amorphous InGaZnO₄ cooled from the melt at 270 K/ps, O atom (neighbours Zn at 1.96 Å (which has 4 O), Zn at 1.98 Å (5 O), In at 2.08 Å (4 O), Zn at 2.13 Å (4 O); 3.28 Å from the defect) at an O vacancy (charge +1; the missing O was bonded to 2 In and 1 Ga; nearest metals In at 1.1 Å, In at 2.4 Å, Ga at 2.9 Å, Ga at 3.3 Å and Zn at 3.7 Å) by LAK on r2SCAN geometries (remark: a learned potential made the glass; the structure isn't a minimum in HSE06; this form is never the stable one in HSE06) → s-orbital spin population in the atom's PAW sphere 0.006 electrons, np↑ − np↓ within the atomic PAW sphere 0.071 electrons
amorphous 1:3:2 indium-gallium-zinc oxide, O atom (neighbours Ga at 1.82 Å (which has 4 O), Zn at 1.89 Å (4 O), Zn at 1.90 Å (4 O); 2.8 Å from the defect) at an O vacancy (charge +1; the missing O was bonded to 2 Ga and 2 Zn; nearest metals Zn at 1.6 Å, Ga at 1.8 Å, Ga at 2.3 Å, Zn at 2.4 Å and Ga at 3.4 Å) by DFT-r2SCAN (remark: a learned potential made the glass; this form is never the stable one in HSE06) → s-orbital spin population in the atom's PAW sphere 0.005 electrons, np↑ − np↓ within the atomic PAW sphere 0.056 electrons
amorphous Ga2O3, Ga atom (neighbours O at 1.89, 1.90, 1.93, 1.96 and 1.99 Å; nearest metal Ga at 2.94 Å; 4.72 Å from the defect) at an O vacancy (charge +1; the missing O was bonded to 3 Ga; nearest metals Ga at 1.7 Å, Ga at 1.9 Å, Ga at 2.5 Å, Ga at 3.0 Å and Ga at 3.5 Å) by HSE06 on r2SCAN geometries (remark: a learned potential made the glass; this form is never the stable one in HSE06) → s-orbital spin population in the atom's PAW sphere 0.003 electrons, np↑ − np↓ within the atomic PAW sphere 0.003 electrons, d-projected spin population within the atomic PAW sphere 0.002 electrons